{"formula": "monoclinic ordered Ta0.25Nb0.75C", "sg": "#12", "case": "hydrogen on the carbon site (H_C) (next to 4 Nb and 2 Ta), 25% H", "xc": "r2SCAN", "density of states within about 0.4 eV of the Fermi level [states/eV per atom]": 0.305}
{"formula": "trigonal Hf2ZrCN2", "sg": "#156", "case": "neutral interstitial nitrogen (N_i), 24-atom cell", "xc": "PBEsol", "density of states within about 0.4 eV of the Fermi level [states/eV per atom]": 0.230}
{"formula": "monoclinic Si5C7", "sg": "#8", "xc": "r2SCAN", "density of states within about 0.4 eV of the Fermi level [states/eV per atom]": 0.085}
{"formula": "CsCl-type IrAl", "xc": "PBE", "remark": "doubtful", "density of states within about 0.4 eV of the Fermi level [states/eV per atom]": 0.265}
{"formula": "trigonal Hf3SnS8", "sg": "#164", "xc": "LDA", "density of states within about 0.4 eV of the Fermi level [states/eV per atom]": 0.169}
{"formula": "Pt3PdGeSi3", "sg": "Pm", "case": "under +1.5% of biaxial strain in the (100) plane (on the ordered crystal's own axes)", "xc": "LDA", "density of states within about 0.4 eV of the Fermi level [states/eV per atom]": 0.275}
{"formula": "trigonal CuAlTe2", "sg": "#164", "case": "neutral copper-on-tellurium antisite defect (Cu_Te), 36-atom cell", "xc": "PBEsol", "density of states within about 0.4 eV of the Fermi level [states/eV per atom]": 0.249}
{"formula": "spinel FeIn2S4", "case": "cobalt on the indium site (Co_In), 12.5% Co", "xc": "vdW-DF-cx", "density of states within about 0.4 eV of the Fermi level [states/eV per atom]": 0.438, "spin polarisation near the Fermi level [%]": -78.29, "net spin moment of the cell [μB]": 16, "largest spin moment on one atom [μB]": 3.293}
{"formula": "rhombohedral Li2CdSiGe2", "sg": "#160", "case": "neutral silicon vacancy defect (Vac_Si), 24-atom cell", "xc": "PBE", "density of states within about 0.4 eV of the Fermi level [states/eV per atom]": 0.235}
{"formula": "ZrTi2N3", "sg": "P-3m1", "xc": "LDA", "density of states within about 0.4 eV of the Fermi level [states/eV per atom]": 0.372}
{"formula": "CuZnSTe", "sg": "R3m", "xc": "r2SCAN", "density of states within about 0.4 eV of the Fermi level [states/eV per atom]": 0.374}
{"formula": "trigonal ordered Sn0.375Si0.125Ge0.5", "sg": "#156", "case": "neutral germanium vacancy defect (Vac_Ge) (site 2 of 4), 32-atom cell", "xc": "r2SCAN+rVV10", "density of states within about 0.4 eV of the Fermi level [states/eV per atom]": 0.194}
{"formula": "tetragonal SrCo2As2", "sg": "#139", "case": "silicon on the arsenic site (Si_As), 25% Si", "xc": "WC", "density of states within about 0.4 eV of the Fermi level [states/eV per atom]": 0.693, "spin polarisation near the Fermi level [%]": 11.28, "net spin moment of the cell [μB]": 2.22, "largest spin moment on one atom [μB]": 0.547}
{"formula": "rhombohedral Ti7CN6", "sg": "#166", "case": "oxygen on the nitrogen site (O_N) (site 2 of 3), 5.56% O", "xc": "PBEsol", "density of states within about 0.4 eV of the Fermi level [states/eV per atom]": 0.380}
{"formula": "orthorhombic WTiGe2", "sg": "#25", "case": "gallium on the germanium site (Ga_Ge) (next to 6 Ge, 2 Ti and 4 W), 12.5% Ga", "xc": "optB88-vdW", "density of states within about 0.4 eV of the Fermi level [states/eV per atom]": 0.497}
{"formula": "trigonal Ge2Ga2Te5", "sg": "#164", "xc": "LDA", "density of states within about 0.4 eV of the Fermi level [states/eV per atom]": 0.393}
{"formula": "Nb2CS2", "case": "nitrogen on the carbon site (N_C) in a sheet, 14.3% N", "xc": "vdW-DF-cx", "density of states within about 0.4 eV of the Fermi level [states/eV per atom]": 0.300}
{"formula": "trigonal SrAl2Si2", "sg": "#164", "xc": "LAK", "density of states within about 0.4 eV of the Fermi level [states/eV per atom]": 0.067}
{"formula": "cubic Fe", "sg": "#225", "case": "substitutional nickel dopant (Ni_Fe), 1 in 27", "xc": "PBEsol", "remark": "doubtful", "density of states within about 0.4 eV of the Fermi level [states/eV per atom]": 1.616}
{"formula": "YTiSi", "sg": "P4/nmm", "case": "Al substituting for Si, 12.5% Al", "xc": "PBEsol", "density of states within about 0.4 eV of the Fermi level [states/eV per atom]": 1.125}
{"formula": "WMoGeSi3", "sg": "Cm", "case": "As substituting for Ge, 16.7% As", "xc": "PBEsol", "density of states within about 0.4 eV of the Fermi level [states/eV per atom]": 0.170}
{"formula": "MoSi2-type Hf2Cu", "sg": "I4/mmm", "case": "neutral O interstitial, 27-atom cell", "xc": "PBE", "density of states within about 0.4 eV of the Fermi level [states/eV per atom]": 0.556}
{"formula": "A15 Mo3Ga", "case": "neutral molybdenum vacancy defect (Vac_Mo), 32-atom cell", "xc": "PBE", "density of states within about 0.4 eV of the Fermi level [states/eV per atom]": 0.595}
{"formula": "trigonal NbSi3C4", "sg": "#156", "case": "neutral silicon vacancy defect (Vac_Si) (site 1 of 3), 32-atom cell", "xc": "rSCAN", "density of states within about 0.4 eV of the Fermi level [states/eV per atom]": 0.283}
{"formula": "trigonal Zr10Al6O", "sg": "#162", "case": "neutral aluminum-on-zirconium antisite defect (Al_Zr) (site 3 of 3), 34-atom cell", "xc": "PBE", "density of states within about 0.4 eV of the Fermi level [states/eV per atom]": 0.818}
{"formula": "TaNbTe2Se2", "case": "free-standing 2D crystal", "xc": "PBEsol", "density of states within about 0.4 eV of the Fermi level [states/eV per atom]": 0.693}
{"formula": "triclinic VCrP2Se8", "sg": "#1", "xc": "LDA", "density of states within about 0.4 eV of the Fermi level [states/eV per atom]": 0.357, "spin polarisation near the Fermi level [%]": 75.03, "largest spin moment on one atom [μB]": 2.871}
{"formula": "TiSeS", "sg": "P-3m1", "case": "neutral Ti vacancy (next to 6 Se), 24-atom cell", "xc": "PBEsol", "density of states within about 0.4 eV of the Fermi level [states/eV per atom]": 0.460}
{"formula": "cubic Hf4C3N", "sg": "#221", "xc": "PBE", "remark": "doubtful", "density of states within about 0.4 eV of the Fermi level [states/eV per atom]": 0.175}
{"formula": "C15 ZrCo2", "sg": "Fd-3m", "case": "Fe substituting for Co, 1 in 16", "xc": "PBEsol", "density of states within about 0.4 eV of the Fermi level [states/eV per atom]": 1.245, "spin polarisation near the Fermi level [%]": -6.02, "net spin moment of the cell [μB]": 2.022, "largest spin moment on one atom [μB]": 1.213}
{"formula": "NaAlSi", "sg": "P4/nmm", "case": "Ga substituting for Si, 1 in 8", "xc": "PBEsol", "density of states within about 0.4 eV of the Fermi level [states/eV per atom]": 0.192}
{"formula": "tetragonal Ti2HfCN2", "sg": "#139", "case": "neutral interstitial nitrogen (N_i), 30-atom cell", "xc": "SCAN", "density of states within about 0.4 eV of the Fermi level [states/eV per atom]": 0.289}